Simulation summary

| compound | symmetry | case | method | remark | result |
|---|---|---|---|---|---|
| Fe3Co2PtNi2 | Fmmm | - | hybrid DFT (HSE06) | doubtful: the cell isn't fully relaxed | net magnetization 1.94 μB per atom |
| Mg2Zn5O7 | Imm2 | Imm2 atomic arrangement with 43% mixed pairs | SOGGA | doubtful: it includes the strain energy of another functional's geometry | E_rel (reference: Imm2 ordering, 29% unlike pairs) -2.561 meV per atom |
| Au5InF8 | C2/m | - | DFT (PBEsol) | doubtful: it relaxed to a cell whose proportions differ from the given one's by over 8% | enthalpy of formation -0.94 eV per atom |
| CoNi2CuSn4 | P3m1 | - | hybrid DFT (HSE06) | - | cell volume per atom 17.2 Å^3/atom |
| NiAs-type ScTe | P63/mmc | +2.25% shear strain between [1-100] and [11-20] | DFT (PBEsol) | - | density of electronic states g(E) within roughly 0.2 eV on either side of the Fermi level 0.794 states/eV per atom; energy relative to the unstrained structure 1.262 meV per atom; τ_shear 0.714 GPa |
| Ag3AuHg2O8 | P-1 | +1% uniaxial strain along [100] | SevenNet-0 (machine-learned potential) | - | cell volume per atom 13.9 Å^3/atom |
| YAg4In | Cmmm | - | PET-OMat-S (machine-learned potential) | - | minimum optical phonon frequency ω_min at the Γ point (imaginary modes negative) -58.92 cm^-1 |
| C4H8N2S2 | C2/c | at 4 GPa | r²SCAN+rVV10 | - | hole effective mass (harmonic mean over directions) 2.729 m_e |
| SrCaPb2S4 | Imma | - | hybrid DFT (HSE06) | - | cell volume per atom 26.1 Å^3/atom |
| C4H6Cl10Ge4 | P-1 | uniaxial strain ε = +1% along [010] | HISS | - | calculated bandgap energy 5.97 eV |
| CrMo2C2 | R-3m | - | DFT (r2SCAN) | - | cell volume per atom 11.1 Å^3/atom |
| ZnAs2F12 | P-1 | pressurized to 4.5 GPa | r²SCAN+D3(BJ) | - | CBM effective mass 0.73 m_e |
| CrTi3P4 | P2/m | - | PET-OMat-S (machine-learned potential) | not the ground state | minimum optical phonon frequency ω_min at the Γ point (imaginary modes negative) 61.89 cm^-1 |
| ScCu7O12 | Im-3 | -1.5% equibiaxial strain in (110) | SevenNet-l3i5 (machine-learned potential) | - | cell volume per atom 9.5 Å^3/atom |
| ZrCoNi2Al4 | P4/mmm | on the lattice of TiCoNi2Al4 | MS-B86bl | - | density of electronic states g(E) within roughly 0.2 eV on either side of the Fermi level 0.457 states/eV per atom |
| Ir2Pt3 | R-3m | - | DFT (r2SCAN) | - | a-axis lattice constant 2.760 Å; lattice parameter c 33.92 Å; ρ 21.59 g/cm^3; average distance from each atom to its closest neighbor 2.721 Å |
| VSiP | P4/nmm | - | RPA@r²SCAN | - | enthalpy of formation -0.49 eV per atom |
| NbTi2SiC4 | P3m1 | - | DFT (PBEsol) | - | cell volume per atom 12.4 Å^3/atom |
| LaPd4Zn | P-6m2 | - | DFT (LDA) | - | density of electronic states g(E) within roughly 0.2 eV on either side of the Fermi level 0.439 states/eV per atom |
| Si2CN4 | Aea2 | - | hybrid DFT (HSE06) | - | longest Si–X distance (X = first-shell neighbor) 1.729 Å |
| Rh2RuAl4 | R3m | +1% equibiaxial strain in (0001) | HISS | - | energy relative to the unstrained structure 2.729 meV per atom; direction-averaged in-plane stress σ_ip (positive for tension) 2.967 GPa |
| Hf4SnS9Se | P3m1 | pressurized to 2 GPa | PBEsol0 | - | calculated bandgap energy 1.78 eV |
| Rh2Ga2Ge | P-3m1 | - | MACE-MPA-0 (machine-learned potential) | - | elastic constant C44 49.62 GPa; Poisson's ratio ν_H in the Hill approximation 0.349; polycrystalline longitudinal elastic wave velocity v_l 4.875 km s⁻¹; transverse wave speed c_T in a polycrystalline solid 2.348 km s⁻¹; elastic Debye temperature θ_D 311.4 K |
| TiWCo5CuAl4 | Pmmm | - | DFT (PBEsol) | - | ρ 7.999 g/cm^3; average distance from each atom to its closest neighbor 2.474 Å; a-axis lattice constant 2.832 Å; b-axis length 4.162 Å; lattice parameter c 12.29 Å; average distance from the Cu site to its 14 nearest neighbors 2.694 Å |